Ga replacing Hf near the interface of an amorphous HfO2 layer on amorphous InGa3Zn2O8 (site in the amorphous HfO2 film, 5.8 Å off interface 2, CN = 7 (O)) was studied in TASK (remark: one site in one model; the glass itself may hold the carrier; includes a wider rearrangement of the stack; involves a charge at which the stack's own anions bond to each other; the same calculation in HSE06 missed its lab check), where its trap energy ET − EV for the +1/-1 transition, with respect to the a-InGa3Zn2O8 valence band equals 0.01 eV.

Within TASK, chlorine interstitial close to the amorphous Al2O3/amorphous InGa3Zn2O8 interface (1.3 Å into amorphous InGa3Zn2O8 from interface 2, bonded to 1 Ga + 1 In + 1 Zn at charge +1 and to 1 Ga + 1 Zn at charge -1) (remark: one site in one model; the glass itself may hold the carrier; includes a wider rearrangement of the stack; involves a charge at which the stack's own anions bond to each other; the defect moves or rebonds away from this site; not converged with the cell's size; the same calculation in HSE06 missed its lab check) is found to have a trap energy ET − EV for the +1/-1 transition, with respect to the a-InGa3Zn2O8 valence band of 0.47 eV.